Computed values

AgAlCdTe$_3$ (Cm, monoclinic) by MS0 => effective mass of electrons 0.11 mₑ